Crystal; Symmetry; System; Method; Remark; (5+/3+) level relative to the valence band maximum [eV]; (5+/3+) level's depth below the conduction band minimum [eV]
monoclinic ZrO2; P21/c; interstitial P; r2SCAN with HSE06 band edges; "a lower state may be missing; an unsure finite-size correction; the host's gap may be too narrow"; 2.44; 2.77